Q: What does r2SCAN+rVV10 give for a Ga atom (in C2H6Ga; bonded to 2 C, and to Cl of the surface) of reacted GaMe3 (split into C2H6ClGa (with Cl from the slab, with no bond to the surface) and CH3 (on Si)) on α-cristobalite SiO2(101) with 4.9 Cl per nm² (coverage 0.61 per nm²) (remark: other products may be lower)?
A: The gallium–carbon bond length is 1.94 angstrom, the Ga(adsorbate)-Cl(surface) bond distance is 2.19 angstrom and the height above the topmost non-hydrogen atom of the adsorbate-free surface is 1.8 angstrom.